Calculated properties

r²SCAN on HSE06 geometries predicts that an Al–Fe defect pair (Al_Ga–Fe_Ga) in gallium nitride (charge 0, spin 5/2, about C1 symmetry, nucleus: Ga with 4 N at 1.94 to 1.96 Å, 3.17 Å from the atom with the most spin) (remark: the isotropic part lacks core polarization; in a test radical the isotropic part was over 25% off the all-electron value) has a Fermi contact term for ⁶⁹Ga of 7.27 MHz and a b(⁶⁹Ga) (axial hf term, A∥ = a + 2b) of 0.99 MHz. PBEsol on HSE06 geometries predicts that a Fe–Si defect pair (Fe_Ga–Si_Ga) in beta-gallium oxide (C2/m) (charge +1, spin 5/2, on the Ga site with 4 O at a mean 1.84 Å and the Ga site with 6 O at a mean 2.00 Å, about Cs symmetry, nucleus: Ga with 4 O at 1.83 to 1.86 Å, 3.28 Å from the atom with the most spin, mean of 2 alike) (remark: the isotropic part lacks core polarization) has a Fermi contact term for ⁶⁹Ga of 8.24 MHz and a b(⁶⁹Ga) (axial hf term, A∥ = a + 2b) of 0.91 MHz.